{"formula": "triclinic C20H24N8O6S6", "sg": "P-1", "xc": "r2SCAN+rVV10", "closest H–N contact distance [Å]": 1.01, "closest C–H contact distance [Å]": 1.08, "N–N nearest-neighbor distance [Å]": 1.27, "closest C–N contact distance [Å]": 1.32, "C–C nearest-neighbor distance [Å]": 1.34, "closest O–S contact distance [Å]": 1.47}
{"formula": "Fe7GaAl4", "sg": "P-3m1", "xc": "r2SCAN", "Fe–Fe nearest-neighbor distance [Å]": 2.42, "closest Fe–Al contact distance [Å]": 2.49, "closest Fe–Ga contact distance [Å]": 2.50}
{"formula": "cubic Al6Am4O12Po", "sg": "I-43m", "xc": "r2SCAN", "closest Al–O contact distance [Å]": 1.75, "closest Am–O contact distance [Å]": 2.47, "closest Am–Po contact distance [Å]": 3.30}
{"formula": "C2H3Cl3", "sg": "Pnma", "xc": "r2SCAN+rVV10", "closest C–H contact distance [Å]": 1.09, "C–C nearest-neighbor distance [Å]": 1.50, "closest C–Cl contact distance [Å]": 1.79}
{"formula": "orthorhombic MnPRu", "sg": "Amm2", "xc": "r2SCAN", "closest Mn–P contact distance [Å]": 2.20, "closest Ru–P contact distance [Å]": 2.37}
{"formula": "Sc5TiCu4", "sg": "P4/mmm", "xc": "r2SCAN", "closest Sc–Cu contact distance [Å]": 2.79, "closest Sc–Ti contact distance [Å]": 3.08}
{"formula": "orthorhombic Ge2Mg6Si", "sg": "Immm", "xc": "r2SCAN", "closest Mg–Ge contact distance [Å]": 2.75, "closest Mg–Si contact distance [Å]": 2.75}
{"formula": "monoclinic Pd4Sr3Zn2", "sg": "C2/m", "xc": "r2SCAN", "closest Pd–Zn contact distance [Å]": 2.56, "closest Sr–Pd contact distance [Å]": 3.07}